First-principles data

Au1 Ba5 Bi2 O1 (P4/mmm) was studied in r²SCAN+rVV10, where its electric field gradient Vzz at Au equals 30.0 ×10²¹ V/m², its Au quadrupolar asymmetry parameter ηQ equals 0.00, its magnitude of CQ(Au) equals 397 MHz and its highest pure quadrupole resonance frequency of gold equals 198 MHz.